Calculated properties

wurtzite BeO [P6₃mc, #186], Rh atom occupying a Be lattice site (Rh_Be); r²SCAN with HSE06 band edges (remark: a further charge may be stable); lowest stable charge state: -3 e
AlN, C atom occupying an Al lattice site (C_Al), charge -1, C relaxed off the site; r²SCAN + T-matrix (remark: not checked against measurements; the defect's scattering is probably a little low; a charged defect's resonance can depend on the cell's size); lowest resonant phonon-scattering frequency, sharp or broad, from the scattering phase shifts: 6.7 THz
MoBr₃ adsorbed on the (110) facet of Mo₅Si₃ with Si as the terminating layer; RPBE//rev-vdW-DF2 (remark: the same calculation in rev-vdW-DF2 missed its lab check on binding energies); adsorption free energy in the harmonic approximation at 200 °C and 10 Pa: -1.97 eV; adsorption free energy in the harmonic approximation at 300 °C and 10 Pa: -1.66 eV; adsorption free energy in the harmonic approximation at 400 °C and 10 Pa: -1.36 eV
chlorinated α-Al₂O₃(0001) with 5.1 terminal Cl/nm² and 5.1 bridging OH/nm², reaction O-H* + Zr(NMe2)4 → O-Zr(NMe2)3* + HNMe2 (first ligand exchange), 1.37 nm² cell; ωB97M-V//r²SCAN+rVV10 (remark: not checked against measurements); E_ads before reaction (negative = bound): -1.48 eV; reaction energy from separated reactants to separated products, best site found: -1.25 eV; energy change from separated reactants to products still adsorbed on the surface: 0.66 eV
initially bare Ru(0001), after adsorbing 4.0 I per nm², reaction HI(g) → I(surface) + 1/2 H2(g), 0.76 nm² cell; r²SCAN+rVV10 (remark: this method missed its lab check); cumulative average reaction energy up to this coverage, starting from zero: -2.74 eV
*CH₃CH₂I → *CH₃CHI + *H on Ir(111) predosed with iodine to 4.8 atoms nm⁻², 1.03 nm² cell; r²SCAN+rVV10//rev-vdW-DF2 (remark: not checked against measurements; an adsorbed state may be short-lived); energy change of the surface reaction, each species adsorbed on its own: 0.11 eV
Si, Au–Ge complex (Au_Si–Ge_Si), charge 0, spin 3/2, about C3v symmetry, nucleus: Si with 3 Si at 2.35 Å and 1 Ge at 2.38 Å, 3.96 Å from the atom with the most spin, mean of 3 alike; DD-PBE0 on HSE06 geometries (remark: the ground state is unsure); integrated spin magnetization in the atom's Voronoi volume: 0.045 electrons
reaction Al(iPr-amd)Cl* → Al(iPr-amd)* + Cl* on Al/Cu-terminated θ-CuAl2(101), iPr-amd: N,N'-diisopropylacetamidinate; harmonic transition-state theory on r²SCAN+rVV10//rev-vdW-DF2 (remark: the same calculation in rev-vdW-DF2 missed its lab check on barriers); log10 of the forward rate constant in s⁻¹ at 200 °C: 10.1; log10 of the forward rate constant in s⁻¹ at 300 °C: 10.9; log10 of the forward rate constant in s⁻¹ at 400 °C: 11.4; log10 of the reverse rate constant in s⁻¹ at 300 °C, per site at unit coverages: 13.1
gold diffusing through bulk rhodium; DFT (PBEsol) (remark: the same calculation in r2SCAN missed its lab check); vacancy-mediated migration barrier of substitutional Au on Rh sites, as an Au–vacancy pair: 2.02 eV
hydroxylated α-cristobalite SiO₂(101) (single silanols, 4.9 OH/nm²), band of the C-H stretch of CH bonded to two C and Hf (10 modes per cell) at the reacting site after the step O-H* + HfCp2Cl2 → O-Hf(C5H5)2Cl* + HCl, 1.6 nm² cell; DFT (PBEsol) (remark: the product may have lower forms); mean bond length ⟨r⟩ of the stretching bonds: 1.091 Å
a-InGaO (In:Ga = 1:2), hydroxyl's O at interstitial H (charge +1); LAK on r²SCAN geometries (remark: such values missed their lab check; a learned potential made the glass; some sites aren't minima in HSE06; some sites include a lasting rearrangement of the glass); mean abs(C_Q) of ¹⁷O over 32 sites: 5.75 MHz; minimum absolute nuclear quadrupole coupling constant C_Q of oxygen-17 among 32 sites: 3.26 MHz; upper end of the range of ¹⁷O C_Q magnitudes across 32 sites: 7.94 MHz; 1σ variation over 32 sites in the unsigned ¹⁷O NMR quadrupolar coupling C_Q: 1.14 MHz; ¹⁷O quadrupole coupling constant magnitude C_Q averaged over the 7 sites where the ¹⁷O bonds to 2 Ga: 6.38 MHz; ¹⁷O C_Q magnitude (mean of the 7 sites with 2 In and 1 Ga neighbors): 4.58 MHz
amorphous SiO₂ film on a β-Ga₂O₃(001) substrate, mean line of the regular O atoms inside the amorphous SiO2 in a stack; PBEsol on HSE06 geometries (remark: one small model of the interface); spread (standard deviation) of initial-state 1s core-level shifts among oxygen atoms: 0.14 eV
amorphous ZnSnO3, reaction Sn-O + NH3 → Sn-NH2 + H-O of one molecule with one Sn-O bond, at one 1.96 Å bond picked for a low transition state, with the attacked Sn bonded to 5 O, and the leaving O to 1 Sn and 2 Zn at angles of 110° and 112° to the bond; rev-vdW-DF2 on r²SCAN+rVV10 geometries (remark: the same calculation in r2SCAN+rVV10 missed its lab check on reaction energies; a learned potential made the glass; other bonds change too; the search is unsure in glasses with a metal; the attacked bond doesn't fully break; includes a lasting rearrangement of the glass); energy change on reaction, starting from the free gas and the gas-free glass (negative when favoured): 0.60 eV
tetragonal SrTiO₃, Rh atom occupying a Ti lattice site (Rh_Ti), net spin 2 μB at charge +1 and 1 μB at charge 0; r2SCAN meta-GGA (remark: the carrier changes its orbital on the way; depends on the cell's size; may include a distortion of the host itself; from an extrapolated curve; such barriers missed their lab check, and real ones can be far lower); classical electron trapping barrier from configuration-coordinate potential energy curves, defect charge +1 before capture: 0.32 eV; classical hole capture barrier at charge 0 from the configuration coordinate diagram: 0.00 eV
ZrSiO₄ [I4₁/amd, #141], interstitial H atom (Hᵢ), charge -1, C2h symmetry, local vibrational mode: the highest of 2; r2SCAN meta-GGA (remark: rough, as the stretch pulls hard on its neighbours); Δω_harm (H→D at the defect): -604.9 cm-1; harmonic H/D frequency ratio with the defect's H replaced by D: 1.392
amorphous HfO2 with 6.7 OH per nm², Cl atom (bonded to Ta, and to Hf of the surface) of intact adsorbed TaCl5, coverage 0.84 per nm²; r²SCAN ΔSCF on r²SCAN+rVV10 geometries (remark: not checked against measurements; one small patch, and a learned potential made the glass; a bond of the surface opens); Cl 2p3/2 chemical shift referenced to gas-phase TaCl₅, mean of 5 Cl bonded to Ta: -2.65 eV; initial-state term of the Cl 2p3/2 core-level binding-energy shift relative to Cl with an Ta neighbour in gaseous TaCl₅, averaged over 5 such atoms: -1.77 eV; final-state component of the Cl 2p3/2 core-level shift (CLS) vs. Cl bonded to Ta in gas-phase TaCl₅, mean of 5 such atoms: -0.88 eV
a-InGaO (In:Ga = 3:1), Ga atom (with a share of the trapped electrons; neighbours O at 1.88, 1.90 and 1.95 Å; nearest metal In at 2.61 Å; 2.33 Å from the defect) at interstitial H (charge -1; as a hydroxyl; nearest metals Ga at 2.3 Å, In at 2.4 Å, Ga at 2.6 Å, In at 2.6 Å and In at 3.4 Å); LAK ΔSCF on r²SCAN geometries (remark: not checked against measurements; a learned potential made the glass; it may ionize in a larger cell; metals trap two of the electrons, and in HSE06 such forms are almost never as stable as charge +1; without the cell's charged background, about 0.2 eV higher per unit of positive charge); Ga 2p core-level binding energy shift relative to the Ga average in the defect-free film: -0.59 eV
GaP, Ag atom occupying a Ga lattice site (Ag_Ga), net spin 2 μB at charge 0 and 1 μB at charge -1; HISS (remark: the spin is unsure; such values missed their lab check); photoluminescence linewidth at 0 K for recombination of a conduction-band electron with the defect in charge state 0: 0.14 eV; emission linewidth at 0 K for hole capture by the -1 charge state: 0.13 eV
reactant complex (RC) for the ligand-exchange reaction ZrH₂Cl₂ + SiH₄ → ZrH₃Cl + SiH₃Cl in the gas phase, singlet; ωB97X-D3(BJ); r(Si–Cl) for the bond made in the reaction: 4.50 Å; Mayer bond order (MBO) of the Si–Cl bond created during the reaction: 0.00
InN, Zr atom occupying an In lattice site (Zr_In), charge +1, no free-carrier scattering, 1e20 defects/cm³, 300 K, relaxation-time approximation; HSE06 (partly with r²SCAN force constants) + T-matrix and Boltzmann transport (remark: the same calculation in r2SCAN missed its lab check on dopants that give free carriers; the defect's scattering is probably a little low); frequency up to which the spectral thermal conductivity integrates to 50% of κ_lat: 2.0 THz; phonon mean free path ℓ at which the normalised accumulated κ is 50%: 370 nm
clean Al(111) surface, C atom (in C5H7O2; bonded to H and 2 C) of the adsorbed product of the step Cu(acac)2 → Cu(acac)* + acac*, coverage 0.91 per nm²; RPBE ΔSCF on r²SCAN+rVV10 geometries (remark: its lab check passed, but had no case like this; the product may have lower forms); C 1s core-level binding energy (CLBE, Fermi-level reference, aligned to one measured peak): 284.26 eV
Y,Cl-codoped t-Hf₀.₅Zr₀.₅O₂ (P42/nmc) with 6.25% Y on the cation sublattice and 3.12% Cl on the anion sublattice, stress-free, one quasi-random Hf15Zr15Y2O62Cl2 cell; r²SCAN+rVV10 (remark: the tetragonal cell is distorted, and is tetragonal only on average); O effective coordination number: 3.2; d_mean(O), bond length: 2.140 Å; Cl effective coordination number: 3.7; d_mean(Cl), bond length: 2.616 Å
H_i near the Si₃N₄/GaN(11̄00) interface, 0.0 Å into the GaN from interface 2, bonded to 1 N at charge +1, bonded to 1 Si at charge -1; TASK (remark: one site in one model; shallow levels aren't counted; its depth differs with its charge); stable charge state at the VBM of GaN: 1 e; favored charge state under n-type-limit conditions, E_F = E_C of GaN: -1 e
a-GaZnO (Ga:Zn = 2:1), O atom (bonded to 1 Ga and 2 Zn; 3.24 Å from the defect) at an O vacancy (charge 0; the missing O was bonded to 2 Ga and 1 Zn; nearest metals Ga at 1.5 Å, Ga at 1.7 Å, Zn at 2.6 Å, Zn at 3.2 Å and Ga at 3.6 Å); r2SCAN meta-GGA (remark: such values missed their lab check; a learned potential made the glass); ¹⁷O C_Q: 5.50 MHz; asymmetry η_Q of the quadrupole coupling tensor: 0.09
non-crystalline In–Ga–Zn oxide with [In]:[Ga]:[Zn] = 2:3:1, In atom (bonded to 6 O; 3.60 Å from the defect) at an O vacancy (charge +2; the missing O was bonded to 2 In, 1 Ga and 1 Zn; nearest metals In at 2.1 Å, Ga at 2.2 Å, In at 2.3 Å, Zn at 2.6 Å and In at 3.2 Å); LAK on r²SCAN geometries (remark: such values missed their lab check, which had only other elements; a learned potential made the glass); C_Q(¹¹⁵In): -120 MHz
aqueous-phase oxidation of the Si-Si bond of SiH(OSiH₃)₂-SiH₃ (Si native-oxide cluster model) by H₂O₂ + NH₃, 3 further explicit waters, etchant at 1 mol/L, its parts already together, multistep oxidation; ωB97M-V/C-PCM//B3LYP-D4 (remark: this method missed its lab check; no saddle was found, so a constrained structure stands in for it); ΔG_TS1 relative to the sum of the isolated reactants (Si–O bond making, T = 25 °C): 66.5 kJ/mol
a-GaZnO (Ga:Zn = 1:5), O atom (bonded to 1 Ga and 3 Zn; 2.95 Å from the defect) at interstitial H (charge -1; as H on metal; nearest metals Zn at 1.7 Å, Zn at 2.0 Å, Zn at 2.4 Å, Zn at 2.5 Å and Zn at 2.9 Å); HSE06 on r²SCAN geometries (remark: such values missed their lab check; a learned potential made the glass; usually not the lowest form at this charge); ¹⁷O C_Q: -3.03 MHz
aqueous Si-N acid hydrolysis of Si(NHSiH₃)(OH)₂-NHSiH₃ (SiN cluster model) with H₃O⁺, 3 further explicit waters, etchant at 1 mol/L, associative path; r²SCAN-D4/SMD//B3LYP-D4 (remark: this method missed its lab check); relative free energy ΔG of the adduct INT3 at 25 °C with the separated reactants as reference: 37.4 kJ/mol; ΔG(INT4) vs. separated reactants (adduct, 25 °C): -5.8 kJ/mol
substitutional Ru on the Al site at the Al₃Sc(111)/Ti(0001) coincidence interface, substituting for Al 1.2 Å from the interface plane, one solute atom per 0.87 nm², matched at 1:4 surface cells, rotated by 0°, Ti strained by -1.6% and -1.6%; r2SCAN meta-GGA (remark: not checked against measurements; an idealized interface, with no sites tried inside the Ti); solute binding energy relative to a substitutional site in bulk Al₃Sc, negative if bound: 0.35 eV
bare W(110), C atom (in CH3; bonded to 3 H, and to 3 W of the surface) of the adsorbed product of the step GaMe3 → GaMe2* + Me*, coverage 0.88 per nm²; RPBE ΔSCF on r²SCAN+rVV10 geometries (remark: not checked against measurements; the product may have lower forms); chemical shift ΔE_b of the C 1s core level, vacuum-referenced by adding the adsorbate-free surface's work function, relative to C bound to 3 H and Ga in an isolated Ga(CH3)3 molecule: -0.36 eV
the aqueous cleavage of the Si-O bond of Si(NH2)(OH)2-OSiH3 (a cluster model of silicon oxynitride) by HO2⁻ (keeping its O-O bond), 3 further explicit waters, etchant at 1 mol/L, an alternative to the lowest path found, associative path; LC-ωPBE-D3(BJ)/SMD//B3LYP-D4 (remark: this method missed its lab check); Gibbs free energy barrier at 25 °C (largest rise from the reactants or any preceding minimum): 54.4 kJ/mol
reaction AlCpCl2* → AlCpCl* + Cl* on Al-terminated NiAl(100); rev-vdW-DF2 (remark: this method puts whole depositions too far uphill; an adsorbate's ring lies on the surface, and has nearly left its metal); energy change of the surface reaction, each species adsorbed on its own: -0.22 eV